Computed values

- ReNd2C2 [Pnma, no. 62]: DFT-r2SCAN shortest Re–C distance 1.90 angstrom, shortest Nd–C distance 2.59 angstrom
- GaCuP2Cl4 [Ccce, no. 68]: r2SCAN+rVV10 shortest Ga–Cl distance 2.15 angstrom, closest P–P contact distance 2.19 angstrom, shortest Cu–P distance 2.25 angstrom
- TlPt5Si [P4/mmm, no. 123]: DFT-r2SCAN shortest Pt–Si distance 2.45 angstrom, shortest Pt–Tl distance 2.81 angstrom
- GaNiZrLi [F-43m, no. 216]: DFT-r2SCAN shortest Li–Ga distance 2.63 angstrom, shortest Li–Zr distance 2.63 angstrom, shortest Zr–Ni distance 2.63 angstrom
- Ca5Si3 [I4/mcm]: DFT-r2SCAN closest Si–Si contact distance 2.42 angstrom, shortest Ca–Si distance 3.04 angstrom
- MnLiTeO6 [P312, no. 149]: DFT-r2SCAN shortest Mn–O distance 1.88 angstrom, shortest Te–O distance 1.93 angstrom, shortest Li–O distance 2.19 angstrom
- PtNi2F8 [C2/m, no. 12]: r2SCAN+U shortest Pt–F distance 1.94 angstrom, shortest Ni–F distance 1.96 angstrom
- Ti6Pt5Ga [C2/m]: DFT-r2SCAN shortest Ti–Pt distance 2.77 angstrom, shortest Ti–Ga distance 2.79 angstrom
- Pd2Rh4Sc2B [I4/mmm, no. 139]: DFT-r2SCAN shortest Rh–B distance 2.06 angstrom, shortest Pd–B distance 2.09 angstrom, shortest Sc–Rh distance 2.83 angstrom
- Y3CAs [Cmcm]: DFT-r2SCAN shortest Y–C distance 2.48 angstrom, shortest Y–As distance 2.92 angstrom
- PaCo2O6 [P-31m, no. 162]: r2SCAN+U shortest Co–O distance 1.87 angstrom, shortest Pa–O distance 2.19 angstrom
- GaIn3Na4O8 [R-3m, no. 166]: DFT-r2SCAN shortest Ga–O distance 2.07 angstrom, shortest In–O distance 2.18 angstrom, shortest Na–O distance 2.39 angstrom
- ScPd2Zn9 [R-3m]: DFT-r2SCAN closest Zn–Zn contact distance 2.42 angstrom, shortest Pd–Zn distance 2.80 angstrom, shortest Sc–Zn distance 2.88 angstrom
- Tl2Ba3PuO9 [P-3m1]: DFT-r2SCAN shortest Pu–O distance 2.05 angstrom, shortest Tl–O distance 2.17 angstrom, shortest Ba–O distance 2.86 angstrom
- V4AsPN2 [P-6m2, no. 187]: DFT-r2SCAN shortest V–N distance 2.02 angstrom, shortest V–P distance 2.42 angstrom, shortest V–As distance 2.60 angstrom
- Am2Gd3O10 [C2/m, no. 12]: DFT-r2SCAN shortest Am–O distance 2.18 angstrom, shortest Gd–O distance 2.36 angstrom
- Sr5Cr3F19 [P1]: r2SCAN+U shortest Cr–F distance 1.87 angstrom, shortest Sr–F distance 2.34 angstrom
- Al4In3AuBa2 [P-4m2, no. 115]: DFT-r2SCAN shortest Au–Al distance 2.73 angstrom, shortest In–Al distance 2.73 angstrom, shortest Ba–In distance 3.59 angstrom
- NiHgF2 [Fdd2, no. 43]: r2SCAN+U shortest Ni–F distance 1.94 angstrom, shortest Hg–Ni distance 2.68 angstrom
- SnGe2S6 [C2/c, no. 15]: r2SCAN+rVV10 shortest Ge–S distance 2.21 angstrom, shortest Sn–S distance 2.41 angstrom
- Al3Fe4W [P4/mmm, no. 123]: DFT-r2SCAN shortest Fe–Al distance 2.50 angstrom, shortest W–Fe distance 2.60 angstrom
- Mg4RhAu [C2/m]: DFT-r2SCAN shortest Mg–Rh distance 2.69 angstrom, shortest Mg–Au distance 2.78 angstrom
- Pt7Ca10Ge3 [P63/mcm, no. 193]: DFT-r2SCAN shortest Pt–Ge distance 2.47 angstrom, shortest Ca–Pt distance 2.90 angstrom, shortest Ca–Ge distance 3.12 angstrom
- LiTlAg2Br6 [R3]: r2SCAN+rVV10 shortest Li–Br distance 2.64 angstrom, shortest Ag–Br distance 2.73 angstrom, shortest Tl–Br distance 2.75 angstrom
- Al10Mn2Sc [Cmcm, no. 63]: DFT-r2SCAN shortest Mn–Al distance 2.53 angstrom, closest Al–Al contact distance 2.59 angstrom, shortest Sc–Al distance 3.07 angstrom
- Ga2BaGe2 [P-3m1, no. 164]: DFT-r2SCAN shortest Ga–Ge distance 2.57 angstrom, shortest Ba–Ge distance 3.33 angstrom
- K2CdO2 [Pbcn]: DFT-r2SCAN shortest Cd–O distance 2.19 angstrom, shortest K–O distance 2.65 angstrom
- Pu3CdK4O12 [Im-3m, no. 229]: DFT-r2SCAN shortest Pu–O distance 1.92 angstrom, shortest Cd–O distance 2.31 angstrom, shortest K–O distance 3.00 angstrom
- C30H26Cu3N4O10 [P-1, no. 2]: r2SCAN+rVV10 shortest H–O distance 0.98 angstrom, shortest H–C distance 1.08 angstrom, shortest C–O distance 1.29 angstrom, shortest N–C distance 1.30 angstrom, closest C–C contact distance 1.37 angstrom, shortest Cu–O distance 1.88 angstrom
- PdMoHf4 [P4/mmm, no. 123]: DFT-r2SCAN shortest Hf–Mo distance 2.84 angstrom, shortest Hf–Pd distance 2.88 angstrom
- PdLaF6 [Fm-3m, no. 225]: DFT-r2SCAN shortest Pd–F distance 2.02 angstrom, shortest La–F distance 2.32 angstrom
- La3Pt6Ga2 [Im-3m]: DFT-r2SCAN shortest Pt–Ga distance 2.61 angstrom, shortest La–Pt distance 3.12 angstrom